amorphous InGaZnO4, H atom (of a hydroxyl; nearest O at 0.973 and 1.95 Å; its O has Zn at 2.02 Å (which has 5 O), Zn at 2.06 Å (5 O), In at 2.22 Å (6 O)) at interstitial H (charge -1; as a hydroxyl; nearest metals Zn at 2.4 Å, Zn at 2.5 Å, Ga at 2.5 Å, Ga at 2.5 Å and In at 2.8 Å) by DFT (r2SCAN) (remark: such values missed their lab check, which had only other elements; a learned potential made the glass; metals trap two of the electrons, and in HSE06 such forms are almost never as stable as charge +1) → quadrupole coupling C_Q of ²H 0.264 MHz, field-gradient asymmetry η 0.04